1. Ga2GeO5 in P-1, No. 2: HSE06 calculated band gap 4.61 eV
2. Be9Si3N10 in Pm, No. 6: DD-r2SCANH calculated band gap 6.32 eV